Formula & Symmetry & Case & Functional & Volume [Å^3/atom] \\
\hline
CrCuGa2Ir2Ti2 & P-4m2, no. 115 & P-4m2 site ordering, fraction of unlike pairs = 100% & MACE-MPA-0 (machine-learned potential) & 14.2 \\